We ran LAK ΔSCF on r²SCAN geometries on a-Ga-Zn-O (cation ratio Ga:Zn = 1:1) (without defects) (remark: such values missed their lab check; a learned potential made the glass) and found that its change in the mean binding-energy difference O 1s minus Ga 2p relative to crystalline β-Ga2O3, mean over 8 quenched samples is -0.09 eV, its change in the mean binding-energy difference O 1s minus Ga 2p relative to crystalline β-Ga2O3, lowest of 8 quenched samples is -0.17 eV, its sample-minus-crystalline β-Ga2O3 shift in the mean O 1s − Ga 2p binding-energy difference, max over 8 quenched samples is -0.01 eV, its sample-to-sample variation (1σ) of the shift in the average O 1s minus Ga 2p binding-energy separation for 8 quenched samples is 0.06 eV, its Δ⟨BE(O 1s) − BE(Zn 2p)⟩ vs crystalline ZnO, mean of 8 quenched samples is -0.15 eV and its Δ(mean ΔBE O 1s − Zn 2p) vs crystalline ZnO, lowest among 8 quenched samples is -0.28 eV.